Simulation summary

Ru₇Al₂ (space group No. 164) | r2SCAN meta-GGA (remark: doubtful) | volume: 13.8 Å^3/atom
WMoO6 (space group P3m1), P3m1 order with 67% unlike pairs | HSE06 hybrid DFT | mass per unit volume: 5.576 g/cm3 | average nearest-neighbour interatomic distance: 1.763 angstrom | unit cell dimension a: 5.389 angstrom | length of lattice vector c: 13.35 angstrom
PdSiP₂ (space group No. 46), in the unit cell of NiSiP₂ | DFT (PBEsol) | density of states within about 0.4 eV of the Fermi energy: 0.313 states/eV per atom
SiTe (space group Cmc21) | r2SCAN+rVV10 (remark: doubtful: two programs disagree under rev-vdW-DF2) | lattice constant b: 14.72 angstrom
KAg2TlSe2 (space group P-3m1) | GAM (remark: doubtful: the gap is so narrow that the bands may be inverted) | orientationally averaged effective hole mass (harmonic average): 0.609 m_0
Nb₄ZnSnC₂ (space group No. 187) | r2SCAN meta-GGA | density of states within about 0.2 eV of the Fermi energy: 0.497 states/eV per atom
Al₂B₂P₃As (space group No. 156) | PET-MAD-S 1.6 (machine-learned potential) | bulk modulus B0: 102 GPa
Ca2NiPdO6 (space group R3) | DFT (PBEsol) | E_form: -1.59 eV per atom
Ag3Cl5 (space group C2/m), +1% uniaxial strain along [010] | r2SCAN meta-GGA | unit cell dimension a: 11.21 angstrom | lattice constant b: 6.162 angstrom | length of lattice vector c: 7.919 angstrom | mass per unit volume: 4.256 g/cm3 | average nearest-neighbour interatomic distance: 2.461 angstrom | minimum first-shell coordination distance d_min of Ag: 2.454 angstrom
CoRu₂Sb (space group No. 225), +1% equibiaxial strain in (111) | SevenNet-l3i5 (machine-learned potential) | volume: 15.0 Å^3/atom
SrLuF₅ (space group No. 71), in the unit cell of SrScF₅ | DFT (PBEsol) | conduction-band effective mass: 0.60 m_0
Rb₂GeClBr₅ (space group No. 107), +0.8% equibiaxial strain in (001) | GLLB-SC | conduction-band effective mass: 0.53 m_0
InLu₅N₆ (space group No. 12) | HSE06 hybrid DFT | calculated band-gap energy: 1.71 eV
Co3Pt7 (space group C2/m) | DFT (PBEsol) | volume: 13.8 Å^3/atom
Sc₄AgMg₂In (space group No. 166) | PET-OMat-S (machine-learned potential) | lowest Γ-point phonon frequency excluding acoustic modes (imaginary reported as negative): 65.54 1/cm
ZnNb₂Se₆ (space group No. 12) | rVV10 | mean Zn-site bond distance (CN = 4): 2.583 angstrom
Sr₂AgBi (space group No. 123), initial structure: P4/mmm, variant 1 | HSE06 hybrid DFT (remark: doubtful: it includes the strain energy of another functional's geometry) | E_form: -0.57 eV per atom
Zn₂Ge₂PAs₃ (space group No. 5) | SevenNet-l3i5 (machine-learned potential) | bulk modulus B0: 65 GPa
Hf₂SC MAX phase (space group No. 194) | r2SCAN meta-GGA | volume: 14.8 Å^3/atom
MoAs (space group No. 63) | DFT (PBEsol) | volume: 15.5 Å^3/atom
InSiTe3 (space group P-31m), +3% shear strain between [11-20] and [1-100] | HSE03 | photon energy at which the absorption coefficient reaches 10 μm⁻¹: 1.715 eV | R(589 nm): 35.88 % | refractive index at 589 nm: 3.776 | absorption index k at 589 nm: 0.865 | refractive index at 193 nm: 1.570 | absorption index k at 193 nm: 2.645
NaAg₂AlF₆ (space group No. 225), under 4.5 GPa pressure | HSE06 hybrid DFT | unit cell dimension a: 7.837 angstrom | mass per unit volume: 5.239 g/cm3 | average nearest-neighbour interatomic distance: 2.021 angstrom | minimum first-shell coordination distance d_min of F: 1.789 angstrom | maximum first-shell bond length around fluorine: 1.789 angstrom | relative change in volume ΔV/V0: -5.997 %
Au₂AgSb (space group No. 123) | optB88-vdW | average Fermi velocity: 9.488 10⁵ m/s | second-order elastic constant C11: 107.0 GPa | second-order elastic constant C12: 123.7 GPa | second-order elastic constant C13: 38.78 GPa | second-order elastic constant C33: 201.8 GPa | second-order elastic constant C44: -1.48 GPa
CaInAlF6 (space group P312) | DFT (PBEsol) | conduction-band effective mass: 0.89 m_0